Computed values

r2SCAN-D4/SMD//B3LYP-D4 with no outer waters run on aqueous conversion of [Ce(C3H2O4)2(H2O)4] (square antiprismatic, singlet, ligand bound by 4 carboxyl O) to [Ce(C3H2O4)2(H2O)3] (capped trigonal prismatic, singlet, ligand bound by 4 carboxyl O), balanced by liquid water; ligand, in any protonation state: malonate (remark: not checked against measurements) finished: change in standard Gibbs free energy at 25 °C = 8.3 kJ mol⁻¹
PBE0-D3(BJ)/SMD//B3LYP-D4 with no outer waters run on aqueous conversion of [WO2(C2H2O3)(OH)2]²⁻ (distorted octahedral, singlet, ligand bound by 1 alcohol O and 1 carboxyl O) to [WO3(C2H2O3)]²⁻ (trigonal bipyramidal, singlet, ligand bound by 1 alcohol O and 1 carboxyl O), balanced by liquid water; ligand, in any protonation state: glycolate (remark: not checked against measurements) finished: change in standard Gibbs free energy at 25 °C = -18.1 kJ mol⁻¹
PBE0-D3(BJ)/SMD//B3LYP-D4 with no outer waters run on aqueous conversion of [Ce(P2O7)(H2O)6]⁻ (square antiprismatic, doublet, ligand bound by 2 phosphoryl O) to [Ce(P2O7)(H2O)5]⁻ (dodecahedral, doublet, ligand bound by 3 phosphoryl O), balanced by liquid water; ligand, in any protonation state: pyrophosphate (remark: not checked against measurements) finished: change in standard Gibbs free energy at 25 °C = 12.5 kJ mol⁻¹
PBE0-D3(BJ)/SMD//B3LYP-D4 with no outer waters run on aqueous conversion of [Ce(C6H5O3)(H2O)6]²⁺ (dodecahedral, doublet, ligand bound by 1 carbonyl O and 1 phenolic O) to [Ce(C6H5O3)(H2O)7]²⁺ (capped square antiprismatic, doublet, ligand bound by 1 carbonyl O and 1 phenolic O), balanced by liquid water; ligand, in any protonation state: maltolate (remark: not checked against measurements) finished: change in standard Gibbs free energy at 25 °C = 8.2 kJ mol⁻¹
PBE0-D3(BJ)/SMD//B3LYP-D4 with no outer waters run on aqueous conversion of [Mn(SO4)2(H2O)4]²⁻ (octahedral, sextet, ligand bound by 2 sulfuryl O) to [Mn(SO4)2(H2O)3]²⁻ (octahedral, sextet, ligand bound by 3 sulfuryl O), balanced by liquid water; ligand, in any protonation state: sulfate (remark: not checked against measurements) finished: change in standard Gibbs free energy at 25 °C = 7.0 kJ mol⁻¹
ωB97M-V/SMD//B3LYP-D4 with no outer waters run on aqueous conversion of [NbO(C2H4NO2)(C2H5NO2)(OH)2] (distorted octahedral, singlet, ligand bound by 1 amine N and 2 carboxyl O, protonated at amine N) to [NbO(C2H4NO2)2(OH)(H2O)] (pentagonal bipyramidal, singlet, ligand bound by 2 amine N and 2 carboxyl O), balanced by liquid water; ligand, in any protonation state: glycinate (remark: not checked against measurements) finished: change in standard Gibbs free energy at 25 °C = 2.4 kJ mol⁻¹
ωB97M-V/SMD//B3LYP-D4 with no outer waters run on aqueous conversion of [Sr(C5H7O2)(OH)(H2O)5] (distorted dodecahedral, singlet, ligand bound by 2 carbonyl O) to [Sr(C5H7O2)(OH)(H2O)7] (capped square antiprismatic, singlet, ligand bound by 1 carbonyl O), balanced by liquid water; ligand, in any protonation state: acetylacetonate (remark: not checked against measurements) finished: change in standard Gibbs free energy at 25 °C = 21.2 kJ mol⁻¹
PBE0-D3(BJ)/SMD//B3LYP-D4 with no outer waters run on aqueous conversion of [BaF(OH)(H2O)4] (roughly pentagonal pyramidal, singlet) to [BaF(OH)(H2O)3] (trigonal bipyramidal, singlet), balanced by liquid water (remark: not checked against measurements) finished: change in standard Gibbs free energy at 25 °C = 5.9 kJ mol⁻¹
ωB97M-V/SMD//B3LYP-D4 with no outer waters run on aqueous conversion of [Ce(C2HO4)(H2O)8]³⁺ (capped square antiprismatic, singlet, ligand bound by 1 carboxyl O, protonated at carboxyl O) to [Ce(C2HO4)(H2O)7]³⁺ (capped square antiprismatic, singlet, ligand bound by 2 carboxyl O, protonated at carboxyl O), balanced by liquid water; ligand, in any protonation state: oxalate (remark: not checked against measurements) finished: change in standard Gibbs free energy at 25 °C = -20.4 kJ mol⁻¹
ωB97M-V/SMD//B3LYP-D4 with no outer waters run on aqueous conversion of [Ti(HPO4)2(OH)2(H2O)]²⁻ (distorted octahedral, singlet, ligand bound by 3 phosphoryl O, protonated at phosphoryl O ×2) to [Ti(HPO4)2(OH)2]²⁻ (octahedral, singlet, ligand bound by 4 phosphoryl O, protonated at phosphoryl O ×2), balanced by liquid water; ligand, in any protonation state: phosphate (remark: not checked against measurements) finished: change in standard Gibbs free energy at 25 °C = -10.5 kJ mol⁻¹